First-principles data

orthorhombic CdPbCu₄O₆ (Pmm2)
functional: r²SCAN
volume: 12.9 Å³ per atom

monoclinic Sr₂CaBr₆ (C2/m), +1.5% uniaxial strain along [001]
functional: rev-vdW-DF2
volume: 34.2 Å³ per atom